Formula  Symmetry  Case  Method  Remark  γ_surf [J m-2]
Ta-W-Mo compound Ta₃WMo₂  P4/mmm  (110)-oriented surface, 9.0 Å film  HISS  doubtful: it includes the strain energy of another functional's geometry  3.19
Ti-Nb-Fe compound Ti₃NbFe₂  P4/mmm  (110)-oriented surface, 10.4 Å film  GGA-PBEsol  -  2.43
Ti-W compound Ti₃W₄  R3̄m  (0001)-oriented surface, 6.3 Å film  r²SCAN  -  3.44
Ti-Cu-Zn compound Ti₃CuZn₂  P4/mmm  (110)-oriented surface, 7.8 Å film  r²SCAN  -  1.84
strontium calcium indium nitride (Sr₂Ca₂In₂N)  I4₁/amd  (110)-oriented surface, 5.5 Å film  MACE-MPA-0 (machine-learned potential)  -  0.68
La-Y-Ga compound LaYGa₂  P4/mmm  (110)-oriented surface, 20.5 Å film  PET-OMat-S (machine-learned potential)  -  0.87
barium iron hydride (BaFe₂H₆)  P6/mmm  (101̄1)-oriented surface, 12.3 Å film  GGA-PBEsol  -  0.77
Sr-Mg compound Sr₃Mg₂  P4/mmm  (101)-oriented surface, 12.3 Å film  MS-PBEl  doubtful: it includes the strain energy of another functional's geometry  0.48
barium magnesium germanide (Ba₃MgGe₂)  Ibam  (100)-oriented surface, 11.5 Å film  HSE  doubtful: it includes the strain energy of another functional's geometry  0.66
Eu-Ga compound EuGa  C2/m  (001)-oriented surface, 5.2 Å film  GGA-PBEsol  -  0.76
RbZnI3  C2/m  (001) surface, 11.7 Å film  DFT-LDA  doubtful: it includes the strain energy of another functional's geometry  0.10
Pd-Cu compound PdCu₄  C2/m  (010)-oriented surface, 5.5 Å film  DFT-LDA  doubtful: it includes the strain energy of another functional's geometry  1.98
La-Co compound La₃Co  Pnma  (001)-oriented surface, 16.2 Å film  GGA-PBEsol  -  1.02
Hg-Cd compound HgCd₂  I4/mmm  (001)-oriented surface, 17.3 Å film  GGA-PBEsol  -  0.87
marcasite-type NiSe2  Pnnm  (001) surface, 9.1 Å film  vdW-DF-cx  doubtful: it includes the strain energy of another functional's geometry  0.78
(100)-oriented ordered LaSe₀.₈S₀.₂ surface  I4/mmm  6.3 Å film  GGA-PBEsol  -  0.99
(110)-oriented Pu surface  Fddd  10.3 Å film  GGA-PBEsol  -  2.02
(100)-oriented SrHF surface  P4/nmm  14.3 Å film  PBEsol+D3  doubtful: it includes the strain energy of another functional's geometry  0.71
hafnium zirconium tantalum silicide (Hf₂ZrTaSi₂)  Fmm2  (110)-oriented surface, 6.7 Å film  r²SCAN  -  2.46
tantalum iridium oxide (TaIrO₄)  C2/m  (001)-oriented surface, 12.7 Å film  r2SCAN+D3(BJ)-ATM  -  1.44
V4AuSiC2  P-6m2  (11-20) surface, 5.8 Å film  SevenNet-l3i5 (machine-learned potential)  -  2.59
TaRuSi  P21/m  (010) surface, 3.7 Å film  HSE  doubtful: it includes the strain energy of another functional's geometry  2.73
zirconium palladium hydride (Zr₂PdH₂)  I4/mmm  (100)-oriented surface, 6.3 Å film  r2SCAN+D3(BJ)-ATM  -  1.98
hafnium titanium silicide (HfTi₂Si₂)  P4/mbm  (101)-oriented surface, 7.5 Å film  GGA-PBEsol  -  2.56
Li-Sc-Pd-Sn compound LiScPdSn  F4̄3m  (110)-oriented surface, 11.4 Å film  r2SCAN+D3(BJ)  -  1.51
Ni4InSn6  I-42m  (100) surface, 10.1 Å film  GGA-PBEsol  -  0.88
potassium scandium sulfide (KScS₂)  R3̄m  (112̄0)-oriented surface, 3.8 Å film  PET-OMAD-S+D3(BJ) (machine-learned potential)  -  0.70
(010)-oriented ordered Hg₀.₅Zn₀.₅Se surface  Cm  10.3 Å film  GGA-PBEsol  -  0.28
tungsten titanium vanadium oxide (W₂TiVO₈)  Imm2  (010)-oriented surface, 10.1 Å film  HSE  doubtful: it includes the strain energy of another functional's geometry  0.28
(010)-oriented In₂AlBSb₄ surface  Cm  10.7 Å film  BEEF-vdW  doubtful: it includes the strain energy of another functional's geometry  0.29
(112̄0)-oriented ordered HfAs₀.₅P₀.₅ surface  R3m  5.5 Å film  r2SCAN+SOC  doubtful: it includes the strain energy of another functional's geometry  1.77
Ta-Pd compound TaPd₈  I4/mmm  (100)-oriented surface, 4.1 Å film  HSE  doubtful: it includes the strain energy of another functional's geometry  1.76